{"formula": "Ba8Sn3GeP8", "sg": "No. 1", "case": "(001) biaxial strain, ε = -1.6%", "xc": "r²SCAN", "longest P bond length in the first coordination shell [Å]": 2.485, "ε_⊥ (normal to the (001) plane) [%]": 1.139}
{"formula": "Ga6AlPSb6", "sg": "No. 44", "xc": "HSE", "longest P bond length in the first coordination shell [Å]": 2.484}
{"formula": "In5PAs4", "sg": "Imm2", "case": "+1.5% biaxial strain in the (100) plane", "xc": "r²SCAN", "longest P bond length in the first coordination shell [Å]": 2.594, "ε_⊥ (normal to the (100) plane) [%]": -0.956}
{"formula": "MoAsP", "sg": "No. 29", "case": "(001) biaxial strain, ε = -1%", "xc": "r²SCAN", "longest P bond length in the first coordination shell [Å]": 2.510, "ε_⊥ (normal to the (001) plane) [%]": 0.722}
{"formula": "C4H12P10S8", "sg": "No. 2", "case": "at 1 GPa", "xc": "rVV10", "longest P bond length in the first coordination shell [Å]": 2.224, "volume change [%]": -5.827}
{"formula": "La2Pt8P", "sg": "Amm2", "case": "+1.6% uniaxial strain along [100]", "xc": "r²SCAN", "longest P bond length in the first coordination shell [Å]": 2.465, "avg. transverse strain ε_T [%]": -0.513}
{"formula": "In3Al2B3P8", "sg": "No. 16", "case": "(010) biaxial strain, ε = +2%", "xc": "r²SCAN", "longest P bond length in the first coordination shell [Å]": 2.491, "ε_⊥ (normal to the (010) plane) [%]": -1.903}
{"formula": "BaP2O4H4", "sg": "No. 68", "xc": "r²SCAN+D3(BJ)", "longest P bond length in the first coordination shell [Å]": 1.512}
{"formula": "C16H24B2P2", "sg": "No. 2", "case": "at 1 GPa", "xc": "r²SCAN+D3(BJ)", "longest P bond length in the first coordination shell [Å]": 1.892, "volume change [%]": -6.669}
{"formula": "C7H5P", "sg": "Pc", "case": "-0.5% uniaxial strain along [010]", "xc": "HSE06+D3", "longest P bond length in the first coordination shell [Å]": 1.720}
{"formula": "Sr6AsP2At3", "sg": "C2/m", "case": "-1% uniaxial strain along [100]", "xc": "r²SCAN", "longest P bond length in the first coordination shell [Å]": 3.045, "avg. transverse strain ε_T [%]": 0.253}
{"formula": "Ga5PAs4", "sg": "Imm2", "case": "-1.5% biaxial strain in the (001) plane", "xc": "r²SCAN", "longest P bond length in the first coordination shell [Å]": 2.379, "ε_⊥ (normal to the (001) plane) [%]": 1.284}
{"formula": "Ga3Al5PAs7", "sg": "No. 6", "case": "-1.6% axial strain in the [001] direction", "xc": "HSE", "longest P bond length in the first coordination shell [Å]": 2.412, "avg. transverse strain ε_T [%]": 0.327}
{"formula": "ordered YP0.2As0.8", "sg": "No. 71", "case": "(001) biaxial strain, ε = +2.4%", "xc": "r²SCAN", "longest P bond length in the first coordination shell [Å]": 2.968, "ε_⊥ (normal to the (001) plane) [%]": -1.332}
{"formula": "Al3Ga4N4P3", "sg": "No. 44", "case": "+1.5% axial strain in the [010] direction", "xc": "r²SCAN+rVV10", "longest P bond length in the first coordination shell [Å]": 2.291, "avg. transverse strain ε_T [%]": -0.410}
{"formula": "Ni8Al2P", "sg": "No. 71", "case": "-1.2% axial strain in the [100] direction", "xc": "r²SCAN", "longest P bond length in the first coordination shell [Å]": 2.354, "avg. transverse strain ε_T [%]": 0.315}